DFT results

Calculations on Ca2O6ScTa in P4/mmm, No. 123 with DFT-PBEsol yield a bulk modulus of 168 GPa.

With PET-MAD-S 1.6 (machine-learned potential), we obtain for chalcopyrite CdSiAs2 in I-42d a volume of 24.0 Å3/atom.

Calculations on Ni2PtZn in I-4m2, No. 119 with DFT (LDA) yield an E_form of -0.23 eV atom⁻¹.

Calculations on Al3AsGaSb3 in R3m, No. 160 with DFT-HSE06 yield a CBM effective mass of 0.11 m_e.

With PBEsol+DMFT, we obtain for MnSiY in P4/nmm, No. 129 a maximum long-time d-shell magnetic moment in the paramagnetic phase of 2.237 μ_B and a largest instantaneous d-electron local moment of 2.804 μ_B.

Calculations on CuHg2InSe4 in I-4, No. 82 (biaxial ε∥ = -0.5%, (001) plane) with DFT-r2SCAN yield a computed energy gap of 0.00 eV.

With v2-sregTM, we obtain for CoMg2Sn in P63/mmc, No. 194 (+2% [11-20] uniaxial strain) a computed energy gap of 0.00 eV.

Calculations on Cl3Cs2K in P-3m1, No. 164 with DFT-r2SCAN yield an E_form of -2.22 eV atom⁻¹.

Calculations on Ta2WN3 in R32 with DFT (LDA) yield an E_form of -1.24 eV atom⁻¹.

With DFT-r2SCAN, we obtain for Al2CaF2O8Si2Sr in C2, No. 5 (biaxial ε∥ = -0.75%, (010) plane) an E(ε) − E(0) of 1.098 meV atom⁻¹ and an average in-plane stress (σxx + σyy)/2 (tensile > 0) of -2.140 GPa.

Calculations on Cs2MgH4 in I4/mmm with DFT-r2SCAN yield a static εr of 9.2.

With r2SCAN+rVV10, we obtain for CdO6Sn2Zn in R3, No. 146 a CBM effective mass of 0.21 m_e.